Relaxed structures from a DFT study of randomly placed Sn atoms on Ta sites in Ta (Im-3m); 6.0 per 100 lattice sites

They can include metastable forms, forms that only their symmetry keeps from distorting, and reference structures, such as a clean host or a free molecule. Many lattices were held, and may come from another functional. Learned potentials proposed many of the starting structures, and made any amorphous part.

A periodic cell (12 Sn and 188 Ta atoms), relaxed in PBEsol with the lattice free:
200
Lattice="-3.2892 -6.5804 -13.1506 3.2786 -13.1459 6.5705 -14.7674 -1.6483 4.9245" pbc="T T T"
Ta -3.283 -6.611 -13.128
Ta -4.921 -8.248 -11.502
Ta -6.65 -9.8 -9.795
Ta -3.228 -9.802 -9.8
Ta -6.514 -6.64 -9.814
Ta -3.313 -6.565 -9.846
Ta -1.598 -14.752 -8.158
Ta -8.217 -11.51 -8.199
Ta -4.93 -11.518 -8.226
Ta -1.647 -11.518 -8.212
Ta -14.783 -8.223 -8.232
Ta -11.512 -8.241 -8.197
Ta -8.216 -8.226 -8.202
Ta -4.91 -8.241 -8.186
Ta -4.934 -4.949 -8.229
Ta -6.582 -16.455 -6.578
Ta -3.264 -16.406 -6.595
Ta -3.29 -13.156 -6.563
Ta -9.865 -9.881 -6.574
Ta -6.58 -9.878 -6.567
Ta -3.281 -9.874 -6.586
Ta -13.191 -6.629 -6.609
Ta -9.812 -6.634 -6.644
Ta -6.585 -6.568 -6.579
Ta -3.288 -6.575 -6.58
Ta -13.075 -13.19 -6.543
Ta -9.94 -13.099 -6.528
Ta -6.553 -13.1 -6.528
Ta -16.448 -9.837 -6.525
Ta -13.087 -9.813 -6.524
Sn -4.953 -18.165 -4.952
Ta -1.66 -18.088 -4.951
Ta -8.224 -14.802 -4.951
Ta -4.95 -8.246 -4.952
Ta -8.237 -18.105 -4.941
Ta -14.776 -14.802 -4.933
Ta -11.488 -14.827 -4.921
Ta -4.943 -14.803 -4.942
Ta -1.657 -14.805 -4.943
Ta -14.788 -11.529 -4.95
Ta -11.514 -11.507 -4.909
Ta -8.22 -11.512 -4.92
Ta -4.926 -11.466 -4.924
Ta -1.652 -11.509 -4.927
Ta -14.781 -8.23 -4.928
Ta -11.461 -8.211 -4.886
Ta -8.219 -8.23 -4.903
Ta -1.659 -8.228 -4.944
Ta -8.233 -4.952 -4.909
Ta -4.923 -4.941 -4.95
Ta -1.641 -4.937 -4.931
Ta -3.35 -6.648 -3.36
Ta -3.354 -3.244 -3.384
Ta -9.846 -19.73 -3.278
Ta -13.135 -16.451 -3.278
Ta -3.325 -16.496 -3.323
Ta 0.018 -16.497 -3.345
Ta -9.837 -16.433 -3.274
Ta -13.166 -13.178 -3.317
Ta -9.85 -13.168 -3.318
Ta -6.544 -13.191 -3.323
Ta -3.329 -13.093 -3.33
Ta 0.012 -13.111 -3.336
Ta -16.398 -9.858 -3.281
Ta -13.149 -9.875 -3.32
Ta -9.852 -9.873 -3.275
Ta -6.565 -9.874 -3.288
Ta -3.29 -9.854 -3.299
Ta -16.408 -6.58 -3.3
Ta -13.186 -6.608 -3.257
Ta -6.555 -6.562 -3.3
Ta -6.557 -3.281 -3.315
Ta -6.642 -19.783 -3.224
Ta -6.62 -16.417 -3.25
Ta -9.799 -6.627 -3.239
Sn -1.64 -4.935 -1.77
Ta -11.498 -18.073 -1.654
Ta -4.942 -18.098 -1.65
Sn -1.692 -14.854 -1.702
Ta -11.515 -14.785 -1.665
Ta -4.909 -14.792 -1.671
Ta -11.562 -11.591 -1.708
Ta -8.132 -11.59 -1.729
Ta -1.67 -11.464 -1.668
Ta -11.525 -8.213 -1.701
Ta -8.131 -8.224 -1.66
Ta -4.942 -8.225 -1.663
Ta -11.548 -4.853 -1.721
Ta -8.133 -4.871 -1.7
Ta -4.926 -4.928 -1.662
Ta -1.637 -1.674 -1.668
Ta -14.785 -18.096 -1.632
Ta -8.223 -18.088 -1.64
Ta -14.76 -14.792 -1.619
Ta -8.236 -14.786 -1.634
Ta -14.776 -11.515 -1.642
Ta -4.92 -11.5 -1.646
Ta -14.773 -8.237 -1.632
Ta -1.648 -8.218 -1.65
Ta -14.783 -4.939 -1.649
Ta -9.904 -16.408 -0.052
Ta -6.519 -16.395 -0.076
Ta -13.109 -19.749 -0.007
Ta -3.349 -16.5 0.029
Ta 0.024 -16.491 0.039
Ta -13.126 -16.448 0.004
Ta -13.136 -13.153 -0.005
Ta -9.839 -13.164 -0.022
Ta -6.556 -13.167 -0.014
Ta -3.331 -13.131 0.008
Sn -9.842 -9.972 -0.036
Ta -13.104 -9.893 -0.025
Ta -6.558 -9.874 -0.005
Ta -3.258 -9.835 -0.002
Ta 0.008 -9.838 0.021
Ta -13.105 -6.564 -0.032
Ta -3.326 -6.583 -0.017
Ta 0.016 -6.596 0.001
Sn -9.857 -6.469 -0.02
Ta -6.523 -6.55 0.001
Ta -9.851 -3.308 -0.007
Ta -6.517 -3.281 -0.011
Ta -3.331 -3.239 -0.014
Ta 0.013 -3.235 -0.001
Sn 0.083 -13.066 0.079
Ta -14.696 -8.297 1.538
Ta -11.5 -18.093 1.624
Sn -8.208 -18.084 1.632
Ta -11.504 -14.785 1.628
Ta -8.204 -14.776 1.63
Ta -4.913 -14.785 1.624
Ta -1.686 -14.798 1.636
Ta -14.767 -11.509 1.632
Ta -4.922 -11.488 1.633
Ta -1.734 -11.505 1.611
Ta -8.146 -8.226 1.64
Ta -4.94 -8.219 1.635
Ta -1.692 -8.175 1.603
Ta -14.681 -4.887 1.581
Ta -4.916 -4.928 1.645
Ta -8.202 -1.645 1.618
Ta -4.928 -1.636 1.647
Ta 1.664 -14.842 1.671
Ta -11.52 -11.55 1.69
Ta -8.161 -11.587 1.683
Ta -11.54 -8.215 1.66
Ta -11.542 -4.871 1.696
Ta -8.161 -4.86 1.663
Sn -1.636 -4.903 1.738
Ta -13.134 -16.49 3.222
Ta -13.126 -13.123 3.24
Ta -6.594 -9.901 3.222
Ta -13.165 -6.613 3.23
Ta -9.781 -6.615 3.239
Ta -6.602 -6.505 3.244
Ta -9.927 -16.369 3.295
Ta -6.51 -16.392 3.289
Ta -9.85 -13.166 3.273
Ta -6.547 -13.165 3.284
Ta -3.28 -13.13 3.277
Ta 0.007 -13.12 3.269
Ta -13.139 -9.865 3.274
Ta -9.832 -9.851 3.281
Ta -3.265 -9.873 3.273
Sn -0.017 -9.851 3.294
Ta -3.313 -6.583 3.31
Ta -9.784 -3.263 3.271
Ta -6.548 -3.271 3.303
Ta -13.149 -3.225 3.265
Ta 0.022 -6.641 3.357
Ta -11.525 -14.822 4.884
Ta -8.158 -14.842 4.886
Ta -4.935 -14.805 4.917
Ta -1.643 -14.77 4.896
Ta -11.491 -11.457 4.861
Ta -8.167 -11.466 4.872
Ta -4.934 -11.511 4.927
Ta -11.494 -8.203 4.889
Ta -8.218 -8.224 4.902
Sn -11.49 -4.953 4.939
Ta -8.211 -4.928 4.922
Ta -1.685 -11.554 4.963
Ta 1.667 -11.538 4.961
Sn -4.983 -8.213 4.957
Ta -1.682 -8.176 4.981
Ta -9.84 -16.419 6.543
Ta -3.355 -13.211 6.526
Ta 0.063 -13.235 6.531
Ta -13.078 -9.829 6.536
Ta -12.982 -13.092 6.606
Sn -9.844 -13.147 6.567
Ta -6.565 -13.125 6.567
Ta -6.628 -9.923 6.618
Ta -9.834 -9.839 6.57
Ta -13.179 -6.641 6.623
Ta -11.524 -14.823 8.247
Ta -8.145 -14.837 8.251
Ta -8.174 -11.489 8.272
Ta -11.475 -11.431 8.285
Ta -9.842 -13.148 9.87

A periodic cell (12 Sn and 188 Ta atoms), relaxed in PBEsol with the lattice free:
200
Lattice="-0.0019 -6.5406 -13.1537 -13.1506 -6.5663 3.2992 -6.5688 13.1204 -6.5972" pbc="T T T"
Ta -6.599 6.557 -19.677
Ta -8.195 4.897 -18.078
Ta -6.559 3.286 -16.457
Ta -16.417 -0.049 -16.387
Ta -9.869 0.02 -16.436
Ta -9.769 3.219 -16.353
Ta -13.202 3.25 -16.395
Ta -6.573 6.58 -16.441
Sn -13.129 0.005 -16.317
Ta -18.069 -1.644 -14.801
Ta -8.223 -1.637 -14.809
Ta -4.925 -1.617 -14.801
Ta -18.077 1.646 -14.809
Ta -8.178 1.615 -14.786
Ta -4.924 1.663 -14.809
Ta -11.494 4.921 -14.806
Ta -8.216 4.917 -14.825
Ta -14.848 -1.706 -14.715
Ta -11.435 -1.702 -14.73
Ta -14.855 1.676 -14.71
Ta -11.436 1.696 -14.724
Ta -13.133 0.006 -13.156
Ta -6.561 0.011 -13.173
Ta -3.298 0.001 -13.163
Ta -13.134 3.293 -13.153
Ta -6.588 6.5 -13.228
Ta -9.856 6.558 -13.18
Ta -13.188 -6.495 -13.094
Ta -9.859 -6.524 -13.115
Sn -6.714 -6.514 -13.128
Ta -3.221 -6.532 -13.135
Ta -16.473 -3.299 -13.134
Ta -13.159 -3.279 -13.129
Ta -9.843 -3.29 -13.123
Ta -6.58 -3.223 -13.123
Ta -3.266 -3.223 -13.088
Ta -16.451 0.006 -13.138
Ta -9.846 0.008 -13.143
Ta -16.461 3.311 -13.134
Ta -9.846 3.314 -13.139
Ta -6.559 3.293 -13.145
Ta -8.2 8.188 -11.607
Ta -14.798 -8.188 -11.489
Ta -11.512 -8.194 -11.509
Ta -14.822 -4.9 -11.471
Ta -11.501 -4.913 -11.508
Ta -4.911 -4.892 -11.472
Ta -1.641 -4.91 -11.497
Ta -18.076 -1.635 -11.515
Ta -14.766 -1.645 -11.533
Ta -11.507 -1.626 -11.504
Ta -8.221 -1.623 -11.494
Ta -4.938 -1.633 -11.524
Ta -1.647 -1.597 -11.474
Ta -18.077 1.635 -11.511
Ta -14.775 1.638 -11.523
Ta -11.505 1.643 -11.518
Ta -8.226 1.632 -11.532
Ta -4.928 1.637 -11.52
Ta -11.508 4.942 -11.497
Ta -8.22 4.935 -11.526
Ta -14.776 4.956 -11.534
Ta -4.923 4.952 -11.503
Ta -8.276 -8.271 -11.445
Sn -4.859 -8.269 -11.413
Ta -8.253 -4.844 -11.445
Ta -16.397 3.296 -9.968
Ta -13.141 -6.558 -9.866
Ta -9.871 -6.558 -9.858
Ta -13.131 -3.273 -9.861
Ta -6.578 -3.276 -9.87
Ta -3.281 -3.281 -9.879
Ta -16.386 -0.046 -9.904
Ta -13.144 0.006 -9.855
Ta -9.857 0.005 -9.883
Ta -6.568 0.015 -9.868
Ta -3.297 0.017 -9.875
Ta -13.142 3.277 -9.883
Ta -9.844 3.257 -9.903
Ta -6.606 3.255 -9.927
Ta -13.146 6.576 -9.875
Ta -9.849 6.574 -9.893
Ta -6.695 6.571 -9.885
Ta -13.215 -9.791 -9.816
Ta -6.601 -6.518 -9.829
Ta -3.248 -6.492 -9.829
Ta -16.44 -3.26 -9.849
Ta -9.889 -3.25 -9.837
Ta -6.621 9.897 -9.837
Ta -9.821 -9.771 -9.75
Ta -14.751 1.668 -8.256
Ta -18.033 4.891 -8.267
Ta -14.856 4.858 -8.311
Ta -11.452 4.88 -8.315
Sn -4.912 4.959 -8.267
Ta -11.493 8.224 -8.265
Ta -4.936 8.199 -8.26
Ta -11.512 -8.177 -8.199
Ta -8.205 -8.177 -8.186
Ta -14.764 -4.93 -8.245
Ta -11.505 -4.915 -8.218
Ta -8.244 -4.897 -8.221
Ta -4.939 -4.917 -8.209
Ta -1.629 -4.899 -8.209
Ta -14.779 -1.632 -8.234
Ta -11.495 -1.621 -8.229
Ta -8.205 -1.628 -8.22
Ta -4.943 -1.643 -8.226
Ta -1.672 -1.622 -8.249
Sn -18.095 1.643 -8.228
Ta -11.489 1.647 -8.228
Ta -8.216 1.648 -8.231
Ta -4.93 1.645 -8.246
Ta -8.244 4.918 -8.229
Ta -8.172 8.164 -8.225
Sn -13.164 6.541 -6.681
Ta -13.144 -9.842 -6.579
Ta -13.14 -6.552 -6.582
Ta -6.592 -6.569 -6.594
Ta -9.867 -6.542 -6.569
Ta -16.395 -3.306 -6.637
Ta -13.164 -3.285 -6.595
Ta -9.862 -3.275 -6.583
Ta -6.562 -3.281 -6.598
Ta -3.321 -3.305 -6.603
Ta -0.032 -3.231 -6.65
Ta -16.292 0.021 -6.6
Ta -13.152 0.004 -6.583
Ta -9.862 0.019 -6.584
Ta -6.576 0.037 -6.611
Ta -3.31 0.023 -6.609
Ta -16.403 3.314 -6.553
Ta -13.162 3.314 -6.614
Ta -9.839 3.291 -6.619
Ta -6.579 3.27 -6.557
Ta -3.261 3.267 -6.563
Ta -16.417 6.529 -6.628
Ta -9.862 6.56 -6.599
Ta -9.844 9.8 -6.629
Ta -6.557 9.823 -6.594
Ta -6.582 6.599 -6.541
Ta -1.654 -1.681 -5.108
Ta -4.997 -4.966 -4.962
Ta -14.809 -4.934 -4.955
Ta -11.545 -1.652 -5
Ta -8.184 -1.696 -4.985
Ta -4.989 -1.58 -4.972
Ta -14.776 1.685 -4.953
Ta -11.569 1.718 -4.987
Ta -8.161 1.707 -4.994
Ta -1.672 1.658 -4.976
Ta -8.248 4.949 -4.959
Ta -11.422 8.197 -4.95
Ta -11.507 -8.178 -4.931
Ta -11.507 -4.908 -4.93
Ta -8.2 -4.917 -4.949
Ta -14.766 -1.645 -4.933
Ta -4.919 1.635 -4.949
Ta -18.035 4.91 -4.916
Ta -14.816 4.917 -4.909
Ta -11.47 4.854 -4.936
Ta -4.926 4.94 -4.946
Ta -14.776 8.227 -4.9
Ta -8.238 8.188 -4.929
Ta -4.927 8.196 -4.937
Ta -13.206 -3.312 -3.354
Sn -9.821 0.058 -3.371
Ta -6.608 3.331 -3.351
Ta -3.208 3.378 -3.387
Ta -9.881 -6.552 -3.282
Ta -13.132 -6.541 -3.313
Ta -9.878 -3.275 -3.347
Ta -6.577 -3.258 -3.284
Sn -3.264 -3.247 -3.316
Ta -3.249 -0.077 -3.332
Ta -13.192 0.025 -3.332
Ta -6.605 -0.003 -3.318
Ta -16.375 0.051 -3.256
Ta -16.439 3.248 -3.281
Ta -13.144 3.273 -3.281
Ta -9.864 3.298 -3.308
Ta -6.55 6.544 -3.311
Ta -11.486 -4.879 -1.663
Ta -8.289 -4.86 -1.714
Ta -8.193 -1.703 -1.685
Ta -14.775 -1.622 -1.664
Sn -4.845 1.716 -1.74
Ta -8.262 1.763 -1.65
Sn -11.61 -1.715 -1.56
Ta -4.957 -1.612 -1.618
Ta -1.682 1.646 -1.613
Ta -14.768 1.653 -1.625
Ta -11.538 1.677 -1.619
Ta -1.66 -1.606 -1.521
Sn -13.224 -6.641 -0.068
Ta -9.768 -3.283 -0.014
Ta -6.604 -3.314 -0.005
Ta -16.426 -0.007 -0.004
Ta -13.288 -3.338 0.08
Sn -11.437 -4.87 1.73

A periodic cell (12 Sn and 188 Ta atoms), relaxed in PBEsol with the lattice free:
200
Lattice="0.0065 -6.5904 13.1662 -0.0104 -13.165 -6.5751 16.3733 0.0071 0.0118" pbc="T T T"
Ta -0.001 -13.149 -6.557
Ta 9.825 -13.184 -6.505
Ta 1.637 -11.519 -4.928
Sn 4.917 -11.501 -4.944
Ta 8.135 -11.533 -4.93
Ta 11.447 -11.548 -4.913
Ta 14.728 -11.54 -4.915
Ta -0.001 -13.17 -3.291
Ta 9.78 -13.159 -3.289
Ta 13.108 -13.149 -3.255
Ta 9.813 -9.868 -3.304
Ta 3.302 -6.583 -3.287
Ta 13.072 -6.608 -3.265
Ta 3.236 -13.201 -3.243
Ta 6.566 -13.185 -3.227
Ta 0.041 -9.95 -3.2
Ta 13.043 -9.947 -3.178
Ta 3.222 -9.833 -3.247
Ta 6.592 -9.813 -3.246
Sn 0.131 -6.567 -3.154
Ta 1.643 -14.867 -1.652
Ta 11.423 -14.849 -1.689
Ta 14.729 -14.837 -1.654
Ta 8.136 -5.002 -1.706
Ta 11.478 -4.93 -1.694
Ta 4.912 -14.826 -1.621
Ta 8.182 -14.837 -1.62
Ta 11.411 -11.551 -1.632
Ta 1.668 -11.549 -1.637
Ta 4.92 -11.519 -1.623
Ta 8.175 -11.503 -1.608
Ta 14.731 -11.541 -1.615
Ta 1.71 -8.275 -1.561
Ta 14.708 -8.252 -1.62
Ta 4.916 -8.232 -1.615
Ta 8.204 -8.197 -1.615
Ta 11.441 -8.22 -1.63
Ta 4.933 -4.938 -1.631
Ta 14.692 -4.867 -1.64
Ta 1.749 -4.83 -1.574
Ta 0.087 -13.281 -0.083
Ta 13.002 -13.275 -0.062
Ta 0.022 -9.872 -0.072
Ta 0.07 -6.502 -0.053
Ta 13.051 -6.499 -0.089
Ta 3.278 -16.461 0.025
Ta 6.549 -16.448 0.039
Ta 16.351 -16.442 0.041
Ta 3.258 -13.19 -0.007
Ta 6.535 -13.172 0.003
Ta 9.828 -13.183 -0.004
Ta 3.283 -9.908 0.035
Ta 6.564 -9.899 -0.012
Ta 9.836 -9.872 0.014
Ta 13.036 -9.858 -0.04
Ta 3.281 -6.565 0.008
Ta 6.555 -6.58 0.003
Ta 9.83 -6.567 -0.008
Ta 6.571 -3.271 -0.016
Sn 9.799 -3.302 0.029
Ta 13.095 -3.27 0.02
Ta 16.364 -3.255 0.005
Ta 3.306 -3.249 0.038
Ta 6.552 -0.132 0.003
Sn 14.756 -11.628 1.518
Ta 4.934 -8.242 1.534
Ta 11.457 -14.819 1.631
Ta 14.737 -14.813 1.644
Ta 4.864 -11.561 1.638
Ta 8.218 -11.551 1.607
Ta 11.459 -11.523 1.635
Ta 1.605 -8.261 1.59
Ta 8.216 -8.182 1.614
Ta 11.449 -8.197 1.632
Sn 14.74 -8.096 1.626
Ta 1.603 -4.882 1.598
Ta 4.992 -4.912 1.617
Ta 14.74 -4.941 1.65
Ta 1.653 -14.841 1.665
Ta 4.889 -14.78 1.655
Ta 8.152 -14.791 1.652
Ta 1.63 -11.537 1.661
Ta 8.12 -5.021 1.721
Ta 11.513 -4.984 1.705
Ta 4.905 -1.677 1.674
Ta 1.635 -1.646 1.65
Ta 8.134 -1.618 1.706
Ta 11.518 -1.627 1.726
Ta 14.734 -1.636 1.655
Ta 9.801 -16.454 3.154
Ta 0.058 -9.868 3.239
Ta 13.039 -9.87 3.22
Ta 3.285 -16.458 3.324
Ta 13.126 -16.476 3.264
Ta 6.501 -16.418 3.266
Ta 16.349 -16.441 3.319
Ta 0.029 -13.263 3.319
Ta 3.239 -13.163 3.318
Ta 6.555 -13.173 3.318
Ta 13.092 -13.199 3.252
Ta 9.808 -13.115 3.264
Ta 3.235 -9.881 3.295
Sn 6.545 -9.881 3.324
Ta 9.872 -9.895 3.295
Sn 3.291 -6.581 3.285
Ta 6.517 -6.632 3.319
Ta 9.839 -6.599 3.304
Ta 0.003 -3.308 3.274
Ta 3.283 -3.288 3.298
Ta 6.54 -3.283 3.306
Ta 9.811 -3.307 3.301
Ta 13.119 -3.313 3.288
Ta 0.046 -6.53 3.36
Ta 13.056 -6.546 3.373
Ta 1.63 -18.118 4.923
Ta 11.392 -18.111 4.927
Ta 14.737 -18.118 4.947
Ta 4.895 -14.779 4.941
Ta 8.231 -14.793 4.925
Ta 11.502 -11.526 4.934
Sn 14.72 -11.501 4.942
Ta 11.435 -8.206 4.914
Ta 14.749 -8.231 4.91
Ta 8.174 -4.957 4.911
Ta 14.748 -4.925 4.949
Ta 4.935 -18.086 4.968
Sn 8.171 -18.099 4.951
Ta 1.618 -14.812 4.961
Sn 11.449 -14.816 4.973
Ta 14.684 -14.791 4.993
Ta 4.849 -11.574 4.997
Ta 8.251 -11.571 4.986
Ta 1.602 -11.518 4.958
Ta 1.621 -8.258 4.961
Ta 8.239 -8.194 4.996
Ta 1.615 -4.885 5.004
Ta 4.962 -4.908 4.993
Ta 11.446 -4.923 4.959
Ta 4.895 -8.237 5.082
Ta 13.038 -16.632 6.545
Ta 0.063 -16.524 6.547
Ta 3.237 -16.427 6.526
Ta 13.088 -19.729 6.604
Ta 6.562 -16.307 6.587
Ta 3.214 -13.179 6.624
Ta 6.564 -13.185 6.59
Ta 3.245 -9.881 6.58
Ta 6.566 -9.91 6.594
Ta 9.856 -9.888 6.561
Ta 0.036 -9.816 6.603
Ta 13.011 -9.759 6.552
Ta 3.266 -6.564 6.621
Ta 6.561 -6.579 6.608
Ta 9.83 -6.567 6.608
Ta 13.105 -6.601 6.574
Ta 16.361 -6.596 6.59
Ta 9.811 -3.301 6.608
Ta 13.111 -3.302 6.603
Ta 9.796 -16.456 6.717
Ta 0.014 -13.188 6.653
Ta 9.838 -13.129 6.665
Ta 13.098 -13.094 6.709
Sn 14.67 -14.997 8.207
Ta 1.653 -14.863 8.23
Ta 8.184 -14.797 8.246
Ta 11.497 -14.831 8.247
Ta 1.648 -11.48 8.218
Ta 4.916 -11.517 8.219
Ta 8.17 -11.498 8.241
Ta 4.898 -8.262 8.2
Ta 1.653 -8.207 8.245
Ta 8.182 -8.245 8.22
Ta 11.454 -8.216 8.242
Ta 1.633 -4.942 8.229
Ta 4.911 -4.932 8.224
Ta 8.17 -4.948 8.217
Ta 11.475 -4.947 8.216
Ta 14.75 -4.948 8.231
Ta 4.893 -14.784 8.267
Ta 11.463 -11.487 8.251
Sn 14.692 -11.331 8.333
Ta 14.732 -8.204 8.253
Ta 6.486 -6.6 9.822
Ta 9.861 -6.604 9.829
Ta 6.545 -13.193 9.856
Ta 9.842 -13.173 9.858
Ta 3.29 -9.869 9.875
Ta 6.544 -9.878 9.879
Ta 9.817 -9.855 9.864
Ta 3.297 -6.568 9.906
Ta 16.369 -6.568 9.883
Ta 13.104 -6.548 9.869
Ta 0.081 -9.78 9.953
Ta 13.016 -9.768 9.984
Ta 1.652 -8.214 11.538
Ta 4.931 -8.237 11.51
Ta 8.152 -8.219 11.452
Ta 11.465 -8.157 11.525
Ta 14.733 -8.202 11.558
Ta 3.256 -6.63 13.114
